DFT results

| compound | symmetry | system | functional | remark | surface energy [J/m^2] |
|---|---|---|---|---|---|
| zircon-type yttrium chromate(V) | - | (1 1 0) surface, t_film = 7.5 Å | PET-OMat-S (machine-learned potential) | - | 0.64 |
| Ga1 Pd1 Ru1 Zn1 | F-43m | (1 1 0) surface, t_film = 4.2 Å | PET-MAD-S 1.6 (machine-learned potential) | - | 1.71 |
| Cd2 S2 Se1 Sn1 | P3m1 | (11-20) surface, t_film = 4.0 Å | r2SCAN+D3(BJ) | - | 0.37 |
| Cd1 Pb2 S1 Te2 | P-3m1 | (11-20) surface, t_film = 13.0 Å | vdW-DF-cx | doubtful: it includes the strain energy of another functional's geometry | 0.55 |
| titanium orthosilicate | P-421m | (0 0 1) surface, t_film = 5.7 Å | rigid-ion Morse (force field) | - | 0.98 |
| Cd3 Gd1 | P63/mmc | (0001) surface, t_film = 4.9 Å | PBEsol+SOC | - | 0.90 |
| KSrRhH6 | F-43m | (110) surface, 8.1 Å film | mBEEF | doubtful: it includes the strain energy of another functional's geometry | 0.43 |
| Pd4Au4Ag | I4/mmm | (100) surface, 4.2 Å film | PBEsol | - | 1.65 |
| Li1 Na1 Te1 | Pnma | (0 1 0) surface, t_film = 6.8 Å | PBEsol | - | 0.44 |
| Cr1 Mo8 W2 | C2/m | (1 0 0) surface, t_film = 7.6 Å | HSE12 | doubtful: it includes the strain energy of another functional's geometry | 4.10 |
| chalcopyrite Ga0.5Al0.5As | - | (1 1 0) surface, t_film = 18.0 Å | WC | doubtful: it includes the strain energy of another functional's geometry | 0.77 |
| Cr1 K1 Na2 O4 | I-42m | (1 0 0) surface, t_film = 14.4 Å | HSE06 | doubtful: it includes the strain energy of another functional's geometry | 0.44 |
| Cr1 Ta3 W4 | P4/mmm | (1 1 0) surface, t_film = 8.9 Å | r2SCAN | - | 3.09 |
| Ba1 Cu1 Sr2 | R-3m | (11-20) surface, t_film = 10.9 Å | HSE06 | doubtful: it includes the strain energy of another functional's geometry | 0.42 |
| Cu2HgGeS3Te | Cm | (010) surface, 4.0 Å film | rev-vdW-DF2 | doubtful: it includes the strain energy of another functional's geometry | 0.48 |
| Ce1 Cu1 O1 Te1 | P4/nmm | (1 0 0) surface, t_film = 12.1 Å | PBEsol | - | 0.70 |
| CaMgAu4In2 | R-3m | (11-20) surface, 11.9 Å film | PET-OMat-S (machine-learned potential) | - | 0.60 |
| Cd1 K2 P2 Rb2 | R-3m | (11-20) surface, t_film = 11.6 Å | SG4 | doubtful: it includes the strain energy of another functional's geometry | 0.23 |
| ZrGeO4 | P21/c | (010) surface, 4.7 Å film | LDA | doubtful: it includes the strain energy of another functional's geometry | 1.45 |
| Rb2Au2SeTe | Amm2 | (010) surface, 7.0 Å film | HSE06 | doubtful: the cells may differ in a second way, such as a distortion that only some of them made, so their differences needn't come from the stated change | 0.13 |
| Ge1 O8 Sr1 V2 | C2/m | (1 0 0) surface, t_film = 12.6 Å | PET-OMat-S (machine-learned potential) | - | 1.60 |
| Lu2 Mg1 O6 Ti1 | R-3 | (11-20) surface, t_film = 5.4 Å | PBEsol | - | 1.12 |
| trinickel aluminide | Pmmn | (1 0 0) surface, t_film = 6.1 Å | WC | doubtful: it includes the strain energy of another functional's geometry | 2.14 |
| Ga2 Mn1 Pd1 | P4/mmm | (1 1 0) surface, t_film = 7.9 Å | PBEsol | - | 1.45 |